{"formula": "interstitial O atom in the vicinity of the a-Al2O3/a-In3GaZn2O8 interface", "case": "0.3 Å into amorphous Al2O3 from interface 1, bonded to 3 Al at charge 0 and to 3 Al + 1 In at charge -2", "xc": "r²SCAN", "remark": "one site in one model; a metastable level in HSE06; the defect moves or rebonds away from this site; its depth differs with its charge; the same calculation in HSE06 missed its lab check", "defect level (0/-1) above EV of a-In3GaZn2O8 [eV]": 1.18, "defect level (-1/-2) above EV of a-In3GaZn2O8 [eV]": 0.72}